Calculated properties

orthorhombic BaHfSe2Te in Pnma by the study of doping limits (r²SCAN+rVV10, against HSE06's band edges) → p-type doping limit above the valence-band top -0.62 eV, n-type doping limit below the conduction-band bottom -0.50 eV
Sr12Ge3SiO8 in P42/nmc by the study of doping limits (r²SCAN, against HSE06's band edges) → p-type doping limit above the valence-band top 0.01 eV
NaGeS2 in P2/m by the study of doping limits (r²SCAN, against HSE06's band edges) → p-type doping limit above the valence-band top 0.63 eV, n-type doping limit below the conduction-band bottom -0.08 eV, lower doping limit -0.08 eV
CsGaS2-mC16 in C2/c by the study of doping limits (r²SCAN+rVV10, against HSE06's band edges) → p-type doping limit above the valence-band top 0.02 eV
β-CN2Sr in R-3m by the study of doping limits (r²SCAN, against HSE06's band edges) → p-type doping limit above the valence-band top 1.22 eV, n-type doping limit below the conduction-band bottom -0.56 eV
zircon O4ScV by the study of doping limits (r²SCAN, against HSE06's band edges) → p-type doping limit above the valence-band top 1.45 eV, n-type doping limit below the conduction-band bottom -0.21 eV
hexagonal As4Ba4CuLi3 in P6_3/mmc by the study of doping limits (r²SCAN, against HSE06's band edges) → p-type doping limit above the valence-band top -0.52 eV, n-type doping limit below the conduction-band bottom 0.45 eV
trigonal GeS2 in P-3m1 by the study of doping limits (r²SCAN+rVV10, against HSE06's band edges) → p-type doping limit above the valence-band top 0.65 eV, n-type doping limit below the conduction-band bottom -1.11 eV
rhombohedral Ge4SSe3 in R-3m by the study of doping limits (r²SCAN+rVV10, against HSE06's band edges) → p-type doping limit above the valence-band top -0.99 eV, n-type doping limit below the conduction-band bottom 0.47 eV
triclinic Ge2Nb3TaTe8 in P1 by the study of doping limits (r²SCAN+rVV10, against HSE06's band edges) → p-type doping limit above the valence-band top -1.18 eV, n-type doping limit below the conduction-band bottom -0.68 eV
trigonal Be4SSe3 in P3m1 by the study of doping limits (r²SCAN, against HSE06's band edges) → p-type doping limit above the valence-band top -0.84 eV, n-type doping limit below the conduction-band bottom 1.22 eV
β-GaSe in P6_3/mmc by the study of doping limits (r²SCAN+rVV10, against HSE06's band edges) → p-type doping limit above the valence-band top -0.91 eV
CuPS in Pbcn by the study of doping limits (r²SCAN, against HSE06's band edges) → p-type doping limit above the valence-band top -1.10 eV, n-type doping limit below the conduction-band bottom 0.73 eV
pseudocubic P4Si3 in P-43m by the study of doping limits (r²SCAN, against HSE06's band edges) → p-type doping limit above the valence-band top 0.10 eV, n-type doping limit below the conduction-band bottom -1.61 eV
monoclinic GaHgLiS3 in Cc by the study of doping limits (r²SCAN, against HSE06's band edges) → p-type doping limit above the valence-band top 0.99 eV, n-type doping limit below the conduction-band bottom 0.68 eV, lower doping limit 0.68 eV
CsGaSe2 in C2/c by the study of doping limits (r²SCAN, against HSE06's band edges) → p-type doping limit above the valence-band top -0.14 eV
cubic P4SiSr4 in P-43n by the study of doping limits (r²SCAN+rVV10, against HSE06's band edges) → p-type doping limit above the valence-band top 0.05 eV, n-type doping limit below the conduction-band bottom 0.02 eV, higher doping limit 0.05 eV
In2AsP in I-42d by the study of doping limits (r²SCAN, against HSE06's band edges) → p-type doping limit above the valence-band top -0.51 eV, n-type doping limit below the conduction-band bottom -1.14 eV
Tl2BaTe2 in R-3m by the study of doping limits (r²SCAN, against HSE06's band edges) → p-type doping limit above the valence-band top -0.46 eV, n-type doping limit below the conduction-band bottom 1.09 eV
tetragonal O2TeY2 in I4/mmm by the study of doping limits (r²SCAN, against HSE06's band edges) → p-type doping limit above the valence-band top -0.19 eV
Mg7CdO8 in P4/mmm by the study of doping limits (r²SCAN, against HSE06's band edges) → p-type doping limit above the valence-band top -0.83 eV, n-type doping limit below the conduction-band bottom 1.58 eV
monoclinic AsB3P2 in Cc by the study of doping limits (r²SCAN, against HSE06's band edges) → p-type doping limit above the valence-band top -0.87 eV
orthorhombic H4P2Sr3 in Pna2_1 by the study of doping limits (r²SCAN+rVV10, against HSE06's band edges) → p-type doping limit above the valence-band top 0.39 eV, n-type doping limit below the conduction-band bottom 0.66 eV, lower doping limit 0.39 eV
monoclinic Cu3NaO6Zr2 in C2/m by the study of doping limits (r²SCAN, against HSE06's band edges) → p-type doping limit above the valence-band top 0.12 eV, n-type doping limit below the conduction-band bottom 1.94 eV